Crystal & Case & Method & off-diagonal share of the lattice thermal conductivity at room temperature in an MLIP-based BTE calculation [%] & Γ$_{4ph}$/Γ$_{total}$ of heat-carrying modes (300 K, BTE, ML potential) [%] & Phonon mean free path at which the normalized cumulative κ$_L$ reaches 0.5 (BTE with an MLFF, T = 300 K) [nm] & a-axis lattice thermal conductivity at room temperature (BTE, machine-learned potential) [W m⁻¹ K⁻¹] & Phononic thermal conductivity κ$_{ph}$ parallel to the crystallographic b axis at room temperature from the BTE with a machine learning potential (MLP) [W m⁻¹ K⁻¹] & Lattice contribution to the c-axis thermal conductivity at room temperature from Boltzmann transport theory with a machine learning potential (MLP) [W m⁻¹ K⁻¹] & experiment \\
\hline
gamma-Ca$_2$GeO$_4$ & temperature: 300 & Boltzmann equation in PET-MAD, on a structure that the potential relaxed and DFT didn't & 5.08 & 3.6 & 42.3 & 4.80 & 7.28 & 8.08 & Ca2GeO4 (cunyite, Pnma): thermal conductivity 0.03 W/(cm K), or 3 W/(m K) (298 K, Cr4+-doped laser crystal) \\